Calculated properties

We ran RPBE on the C interstitial solute at the 70° (10 -6 -4 1)/(8 -6 -2 -9) asymmetric GB in hcp-Ru (site ranked 9 of 94 by stability with a machine-learned interatomic potential (1 = most stable), 0.99 solute atoms/nm²) (remark: not checked against measurements) and found that its segregation energy, E_seg = E(segregated) − E(most stable site in bulk Ru) is -1.13 eV.